DFT results

With PET-OMat-S (machine-learned potential), we obtain for trigonal Hg$_{2}$SeSnTe$_{2}$ [P$\bar{3}$m1, #164] a lowest optical phonon at the zone centre (negative if imaginary) of -41.44 cm⁻¹.
Calculations on trigonal intermetallic W$_{2}$Mo [P$\bar{3}$m1, #164] with DFT-PBE yield a lowest optical phonon at the zone centre (negative if imaginary) of 158.0 cm⁻¹.
With DFT-PBE, we obtain for hcp titanium a lowest optical phonon at the zone centre (negative if imaginary) of 132.2 cm⁻¹.
With MACE-MPA-0 (machine-learned potential), we obtain for theta-alumina (+1.12% shear strain between [001] and [010]) a lowest optical phonon at the zone centre (negative if imaginary) of 185.6 cm⁻¹.
With PET-OMAD-S (machine-learned potential), we obtain for orthorhombic B$_{2}$Ga$_{2}$N$_{3}$Sb [Amm2, #38] a lowest optical phonon at the zone centre (negative if imaginary) of -35.14 cm⁻¹.
Calculations on hexagonal In$_{2}$P$_{3}$Sb [P$\bar{6}$m2, #187] with PET-OMAD-S (machine-learned potential) yield a lowest optical phonon at the zone centre (negative if imaginary) of 58.45 cm⁻¹.
Calculations on cubic copper gallium selenide (CuGa$_{5}$Se$_{8}$) [F$\bar{4}$3m, #216] (on the lattice of CuAl5Se8) with DFT-PBEsol yield a lowest optical phonon at the zone centre (negative if imaginary) of 40.03 cm⁻¹.
Calculations on In3PAs2 [I-4m2] with DFT (r2SCAN) yield a lowest optical phonon at the zone centre (negative if imaginary) of 52.56 cm⁻¹.
With SevenNet-l3i5 (machine-learned potential), we obtain for trigonal ruthenium zirconium nitride (RuZr$_{2}$N$_{3}$) [P$\bar{3}$m1, #164] a lowest optical phonon at the zone centre (negative if imaginary) of -153.5 cm⁻¹.
Calculations on cubic intermetallic W$_{2}$Pt [Fm$\bar{3}$m, #225] (on the lattice of W2Ni) with DFT (LDA) yield a lowest optical phonon at the zone centre (negative if imaginary) of 202.9 cm⁻¹.
With PET-MAD-S 1.6 (machine-learned potential), we obtain for Sr4AlSbO8 [C2/m] a lowest optical phonon at the zone centre (negative if imaginary) of 106.3 cm⁻¹.
Calculations on rutile GeO2 [P42/mnm] (-0.75% uniaxial strain along [110]) with PET-OMat-S (machine-learned potential) yield a lowest optical phonon at the zone centre (negative if imaginary) of 114.5 cm⁻¹.
Calculations on tetragonal strontium chromate [I4$_{1}$/amd, #141] with RPBE yield a lowest optical phonon at the zone centre (negative if imaginary) of 79.16 cm⁻¹.
With PET-OMat-S (machine-learned potential), we obtain for trigonal intermetallic Ti$_{2}$Ni$_{2}$Cu$_{2}$Al$_{9}$ [P3m1, #156] a lowest optical phonon at the zone centre (negative if imaginary) of 70.65 cm⁻¹.
Calculations on GeSiO4 [Cmmm] (+1% biaxial strain in the (001) plane) with DFT-PBEsol yield a lowest optical phonon at the zone centre (negative if imaginary) of 184.8 cm⁻¹ and a mean electronic relative permittivity of 3.911.
Calculations on a sheet of CaCdCl4 (+3% uniaxial strain in its plane, at right angles to a shortest lattice vector) with PET-OMat-S (machine-learned potential) yield a lowest optical phonon at the zone centre (negative if imaginary) of 54.45 cm⁻¹.